Simulation summary

Within optB88-vdW, C2HBr5 (Pnma) (under an applied pressure of 1.5 GPa) is found to have an orientationally averaged effective hole mass (harmonic average) of 2.011 m₀.

Within vdW-DF2, Mg2Sc2O5 (P63/mmc) is found to have an orientationally averaged effective hole mass (harmonic average) of 1.583 m₀.